Calculated properties

| formula | theory | remark | bond dissociation energy at 0 K [eV] |
|---|---|---|---|
| gas-phase dissociation PCl2(OiPr) → PCl2 + OiPr | r2SCAN-D4//ωB97X-D3(BJ) | not checked against measurements | 3.56 |
| NbF5 + NbF5 fragmentation channel of gas-phase (NbF5)2 | ωB97M-V//ωB97X-D3(BJ) | not checked against measurements | 1.01 |
| splitting of a free HfCl2Br molecule into neutral HfCl2 and Br fragments | r2SCAN-D4//ωB97X-D3(BJ) | not checked against measurements | 4.75 |
| Ta(NH2)5 → Ta(NH2)4 + NH2 (gas phase) | PBE0-D3(BJ)//ωB97X-D3(BJ) | not checked against measurements | 3.46 |